Computed values

We ran r2SCAN+U on CuFeAu2O4 [P2/m] and found that its calculated bandgap is 0.00 eV.
When CeRu2Ge2 [I4/mmm] is calculated with r2SCAN+rVV10, the V/N is 18.0 Å^3/atom.
When HfOs2 [I41/amd] is calculated with r2SCAN+rVV10, the Drude plasma frequency for E ∥ a is 6.02 eV, the b-axis plasma frequency is 6.02 eV, the unscreened plasma frequency along c is 3.63 eV and the maximum plasma frequency over all directions is 6.02 eV.
When Sr3Ru2O9 [P-1] is calculated with r2SCAN with independent particles and HSE06's gap, the variation of the optical absorption onset with polarisation is 0.03 eV, the high-frequency dielectric constant ε∞ in the independent-particle approximation is 5.37, the theoretical maximum solar cell efficiency for a film 30 nm thick is 9.3 % and the α at λ = 589 nm is 11.00 per μm.
When HfCrSi [Pnma] is calculated with DFT-r2SCAN, the ρ_calc is 9.05 g/cm³, the energy relative to competing phases is -28 meV atom⁻¹, the E_coh per atom is 5.46 eV/atom and the density of states at the Fermi level is 0.53 per eV per atom.
We ran DFT-r2SCAN on a LiBaSb(10-10) slab [P6_3/mmc] and found that its ionization energy is 3.29 eV.
We ran r2SCAN+rVV10 on BaBi2O4 [C2/m] and found that its r2SCAN-BTE κl ∥ a at 300 K is 0.93 W m-1 K-1, its phonon thermal conductivity along b at 300 K from r²SCAN Boltzmann transport calculations is 5.06 W m-1 K-1, its κL,c(300 K) from DFT (r2SCAN) + phonon BTE is 1.32 W m-1 K-1, its phonon mean-free-path at a normalised accumulated thermal conductivity of 0.5 at 300 K (Peierls–Boltzmann equation, r²SCAN) is 10.3 nm, its direction-averaged phonon thermal conductivity of the isotopically pure crystal at 300 K from the Boltzmann transport equation with r2SCAN is 2.44 W m-1 K-1 and its 4ph scattering rate Γ_4ph normalised by the total rate for heat-carrying modes at 300 K (BTE with r2SCAN force constants) is 8.5 %.
When a MgSb(102) slab [P4/nmm] is calculated with DFT-r2SCAN, the surface formation energy is 0.15 J/m^2.
When BiIrS [P213] is calculated with derived from AMSET without the carriers' screening of phonons (r2SCAN's bands fitted to HSE06's, with spin-orbit coupling), and from the phonons' Boltzmann equation (r2SCAN), the peak p-type ZT at 600 K with the lattice thermal conductivity scaled from 300 K is 0.349.
When BaZnOTe [R3m] is calculated with DFT-r2SCAN, the calculated smallest valence-to-conduction band separation at the same k-point is 2.51 eV.
We ran r2SCAN+rVV10 on MgHg2CdSe4 [I-42m] and found that its V/N is 28.1 Å^3/atom.
We ran DFT-r2SCAN on Ti2GeO6 [P4_2/mnm] (remark: without LO-TO splitting) and found that its highest-frequency Γ mode without LO–TO splitting is 815 cm^-1.
We ran DFT-r2SCAN on a Hf2ZrO(021) slab [Cc] and found that its surface formation energy is 1.93 J/m^2.
We ran HSE06 with spin-orbit coupling on high-pressure orthorhombic iron tetraphosphide and found that its linear spin-splitting coefficient at the conduction band minimum (HSE06) is 0.38 eV Å, its overall uniaxial spin fraction at the conduction band minimum in HSE06 is 100 %, its direct–fundamental bandgap difference ΔEg in HSE06 with SOC is 0.35 eV, its HSE06 overall share of valence-band-edge spins along a single axis is 70 %, its valence-band-edge valley splitting calculated with HSE06 is 0.000 meV and its Rashba contribution to the spin texture at the conduction band edge (HSE06) is 0.00 %.
When Hf2Mn3Ge [P6_3/mmc] (j: 0.6, double counting: fixed, bands: r2scan, kelvin: 600) is calculated with r2SCAN+DMFT at 600 K with J = 0.6 eV and a fixed double counting, paramagnetic, with an assumed rate for phonons, the ρ (paramagnetic, DMFT, T = 600 K) is 105 μΩ-cm.
When Ag2AuIn [I4/mmm] is calculated with r2SCAN, from the optical spectrum, the intraband plasma energy ħω_p is 8.30 eV.